Formula	Symmetry	System	Theory	Remark	Substitution energy [eV]
ZnGeO3	#62	Pb(Ge), 1 in every 8 substituted	DFT (PBEsol)	-	3.34
Al3B2As5	#119	Ge(B), 1 in every 10 substituted	PET-OMat-S (machine-learned potential)	-	-0.51
Hf-Pt-Au compound Hf4Pt3Au	#6	Hg(Au), 1 in every 4 substituted	PET-OMat-S (machine-learned potential)	-	1.31
calcium aluminum telluride (CaAl2Te4)	#66	Si(Al), 1 in every 12 substituted	BEEF-vdW	doubtful: it includes the strain energy of another functional's geometry	1.86
barium bismuth oxide (Ba10Bi4O3)	#139	In(Bi) (9-fold site), 1 in every 8 substituted	SevenNet-0 (machine-learned potential)	-	1.62
Zn7S4Se3	#160	Te(Se) (site 1 of 3), 1 in every 9 substituted	optB88-vdW	doubtful: it includes the strain energy of another functional's geometry	0.84
2Ha-TaSe2	-	Ge(Ta), 1 in every 8 substituted	DFT-LDA	doubtful: it includes the strain energy of another functional's geometry	3.55
Ca-Ag-In compound CaAg2In2	#69	Zr(Ca), 1 in every 6 substituted	r2SCAN meta-GGA	doubtful: it includes the strain energy of another functional's geometry	1.61
Al3N2P	#119	Ge(P), 1 in every 9 substituted	PET-OMat-S (machine-learned potential)	-	1.82
In3Ga2AlN6	R3	Pb substituting for Ga (site 1 of 2), 1 in 4	DFT (PBEsol)	-	2.69
magnesium cadmium zinc telluride (MgCd2ZnTe4)	#5	Bi(Te) (site 1 of 5), 1 in every 16 substituted	r2SCAN+SOC	doubtful: it includes the strain energy of another functional's geometry	2.16
cesium lithium magnesium sulfide (CsLiMgS2)	#12	Te(S) (5-fold site), 1 in every 12 substituted	DFT (PBEsol)	-	1.47
CsTe	Pbam	Bi substituting for Te, 1 in 16	PET-OMat-S+D3(BJ) (machine-learned potential)	-	1.26
CaPdBN	#129	Sr(Ca), 1 in every 16 substituted	r2SCAN meta-GGA	-	0.30
Ge2Si5C	#8	B(Si) (site 4 of 5), 1 in every 30 substituted	DFT-LDA	doubtful: it includes the strain energy of another functional's geometry	1.59
Ta-Mo compound Ta5Mo3	#12	Nb(Ta) (site 3 of 3), 1 in every 15 substituted	HSE06 hybrid DFT	-	0.10
tau-MnAl	P4/mmm	W substituting for Mn, 1 in 16	DFT (PBEsol)	-	1.12
magnesium copper tin telluride (MgCu2SnTe4)	#121	Hf(Sn), 1 in every 4 substituted	r2SCAN meta-GGA	-	-1.10
YPt2B	P3212	Pd substituting for Pt, 1 in 18	DFT-LDA	doubtful: it includes the strain energy of another functional's geometry	0.48
Pd3B	Pnma	Co substituting for Pd (14-fold site), 1 in 24	DFT (PBEsol)	-	0.97
pyrochlore-type La2Zr2O7	-	Ti(La), 1 in every 8 substituted	HSE06 hybrid DFT	-	2.56
CaAu10Ag2	P-1	Mg substituting for Ag, 1 in 4	HSE06 hybrid DFT	-	-1.24
delta-Pd2Al3	-	Ta(Al) (6-fold site), 1 in every 27 substituted	r2SCAN+SOC	doubtful: it includes the strain energy of another functional's geometry	2.53
chalcopyrite ZnGeSb2	-	Te(Sb), 1 in every 16 substituted	SOGGA11	doubtful: it includes the strain energy of another functional's geometry	0.05